{"compound": "non-crystalline In–Ga–Zn oxide with [In]:[Ga]:[Zn] = 1:4:1", "system": "O atom (bonded to 2 Ga and 2 Zn; 2.46 Å from the defect) at an O vacancy holding two H (charge 0; as two H on metals; the missing O was bonded to 3 Ga and 1 Zn; nearest metals Ga at 1.7 Å, Ga at 2.0 Å, Ga at 2.4 Å, Zn at 2.7 Å and Ga at 3.5 Å)", "method": "LAK on r²SCAN geometries", "remark": "such values missed their lab check; a learned potential made the glass", "C_Q (e²qQ/h) of ¹⁷O [MHz]": -2.91}
{"compound": "amorphous In-Ga-Zn oxide (In:Ga:Zn = 4:1:1)", "system": "O atom (bonded to 4 In; 3.79 Å from the defect) at interstitial H (charge -1; as a hydroxyl; nearest metals In at 2.6 Å, In at 2.6 Å, In at 2.7 Å, Ga at 3.1 Å and In at 3.1 Å)", "method": "r²SCAN", "remark": "such values missed their lab check; a learned potential made the glass; metals trap two of the electrons, and in HSE06 such forms are almost never as stable as charge +1; includes a lasting rearrangement of the glass", "C_Q (e²qQ/h) of ¹⁷O [MHz]": 1.18, "asymmetry parameter of the nuclear quadrupole interaction": 0.33}
{"compound": "non-crystalline In–Ga–Zn oxide with [In]:[Ga]:[Zn] = 5:1:6", "system": "O atom (bonded to 2 In, 1 Ga and 1 Zn at 1.88 to 2.25 Å), defect-free, quenched sample 6", "method": "r²SCAN", "remark": "such values missed their lab check; a learned potential made the glass; the sign means little, as η is near 1", "C_Q (e²qQ/h) of ¹⁷O [MHz]": 1.80, "asymmetry parameter of the nuclear quadrupole interaction": 1}
{"compound": "amorphous Ga-Zn oxide (Ga:Zn = 2:1)", "system": "O atom (bonded to 3 Ga and 1 Zn; to 2 Ga and 1 Zn without the defect; 3.43 Å from the defect) at interstitial H (charge -1; as a hydroxyl; nearest metals Ga at 2.4 Å, Ga at 2.4 Å, Ga at 2.6 Å, Ga at 2.9 Å and Ga at 3.0 Å)", "method": "LAK on r²SCAN geometries", "remark": "such values missed their lab check; a learned potential made the glass; metals trap two of the electrons; includes a lasting rearrangement of the glass; the sign means little, as η is near 1", "C_Q (e²qQ/h) of ¹⁷O [MHz]": -3.13}
{"compound": "amorphous In-Ga-Zn oxide (In:Ga:Zn = 3:2:1)", "system": "O atom (bonded to 2 In and 1 Ga; 2.88 Å from the defect) at an O vacancy holding one H (charge +1; as H on metal; the missing O was bonded to 1 In, 1 Ga and 2 Zn; nearest metals Ga at 1.9 Å, Zn at 2.3 Å, In at 2.5 Å, Zn at 2.6 Å and Ga at 3.2 Å)", "method": "LAK on r²SCAN geometries", "remark": "such values missed their lab check; a learned potential made the glass; includes a lasting rearrangement of the glass", "C_Q (e²qQ/h) of ¹⁷O [MHz]": 3.30}
{"compound": "a-Ga-Zn-O (cation ratio Ga:Zn = 1:1)", "system": "O atom (bonded to 3 Ga and 1 Zn at 1.88 to 2.18 Å), defect-free, quenched sample 6", "method": "HSE06 on r²SCAN geometries", "remark": "such values missed their lab check; a learned potential made the glass", "C_Q (e²qQ/h) of ¹⁷O [MHz]": 3.74}
{"compound": "amorphous In-Zn oxide (In:Zn = 1:3)", "system": "O atom (bonded to 1 In and 3 Zn; 3.82 Å from the defect) at interstitial H (charge -1; as a hydroxyl; nearest metals Zn at 2.4 Å, Zn at 2.4 Å, Zn at 2.7 Å, Zn at 2.8 Å and Zn at 2.9 Å)", "method": "LAK on r²SCAN geometries", "remark": "such values missed their lab check; a learned potential made the glass; it may ionize in a larger cell; metals trap two of the electrons, and in HSE06 such forms are almost never as stable as charge +1; includes a lasting rearrangement of the glass", "C_Q (e²qQ/h) of ¹⁷O [MHz]": 2.50}
{"compound": "non-crystalline In–Ga–Zn oxide with [In]:[Ga]:[Zn] = 10:1:1", "system": "O atom (bonded to 4 In; 3.42 Å from the defect) at interstitial H (charge -1; as a hydroxyl; nearest metals In at 2.5 Å, In at 2.7 Å, In at 2.8 Å, Ga at 2.8 Å and Ga at 2.9 Å)", "method": "LAK on r²SCAN geometries", "remark": "such values missed their lab check; a learned potential made the glass; it may ionize in a larger cell; metals trap two of the electrons, and in HSE06 such forms are almost never as stable as charge +1", "C_Q (e²qQ/h) of ¹⁷O [MHz]": 2.54}